First-principles data

Crystal & Symmetry & Method & Remark & Heat of formation [eV/atom] \\
\hline
ordered Al$_{0.75}$In$_{0.25}$Se & Cm, No. 8 & DFT-LDA & doubtful: it includes the strain energy of another functional's geometry & -0.63 \\
SnTaHfSe$_6$ & Cm, No. 8 & r²SCAN+D3(BJ)-ATM+SOC & doubtful: it includes the strain energy of another functional's geometry & -0.94 \\
Al$_5$In$_2$P$_2$As$_5$ & R3m, No. 160 & HSE06 hybrid DFT & doubtful: it includes the strain energy of another functional's geometry & -0.55 \\
PdRuGeSi & Pmn2$_1$, No. 31 & r2SCAN meta-GGA & - & -0.49 \\
Cs$_2$AsP$_2$ & C2/m, No. 12 & rSCAN & doubtful: it includes the strain energy of another functional's geometry & -0.56 \\
CeH2P2O6 & P-3m1 & TM & doubtful: it includes the strain energy of another functional's geometry & -2.14 \\
ZnRh$_2$Ba & R3m, No. 160 & r²SCAN+SOC & - & -0.32 \\
Ag$_4$SiSe$_4$ & Cm, No. 8 & r²SCAN+D3(BJ) & doubtful: it includes the strain energy of another functional's geometry & -0.20 \\